First-principles data

1. ScNi3Ga2 (space group P63/mmc), (10-14) surface: r2SCAN meta-GGA adsorption energy of whole NH3 in r2SCAN -1.21 eV
2. Ti5Te4 (space group I4/m), (110) surface: r2SCAN meta-GGA adsorption energy of whole NH3 in r2SCAN -1.07 eV
3. chalcopyrite magnesium silicon arsenide, (110) surface: r2SCAN meta-GGA adsorption energy of whole NH3 in r2SCAN -1.34 eV
4. orthorhombic Sn$_{3}$Sr$_{7}$O$_{2}$ (space group Cmmm, #65), (010) surface: r2SCAN meta-GGA adsorption energy of whole NH3 in r2SCAN -0.71 eV
5. Ti5Nb5Ge6 (space group Amm2), (100) surface: r2SCAN meta-GGA adsorption energy of whole NH3 in r2SCAN -1.11 eV
6. orthorhombic MnGdB$_{4}$ (space group Pbam, #55), (211) surface: r2SCAN meta-GGA adsorption energy of whole NH3 in r2SCAN -1.00 eV
7. Ti3InN (space group Pm-3m), (100) surface: r2SCAN meta-GGA adsorption energy of whole NH3 in r2SCAN -0.89 eV
8. rocksalt lanthanum monophosphide, (100) surface: r2SCAN meta-GGA adsorption energy of whole NH3 in r2SCAN -0.68 eV
9. rhombohedral Y$_{2}$AsS (space group R$\bar{3}$m, #166), (10$\bar{1}$4) surface: r2SCAN meta-GGA adsorption energy of whole NH3 in r2SCAN -0.94 eV
10. cubic GaVMn$_{2}$ (space group Fm$\bar{3}$m, #225), (110) surface: r2SCAN meta-GGA adsorption energy of whole NH3 in r2SCAN -1.01 eV
11. ScZr4N4 (space group I4/m), (310) surface: r2SCAN meta-GGA adsorption energy of whole NH3 in r2SCAN -0.91 eV
12. Mg3AuCd2 (space group Cmmm), (100) surface: r2SCAN meta-GGA adsorption energy of whole NH3 in r2SCAN -0.88 eV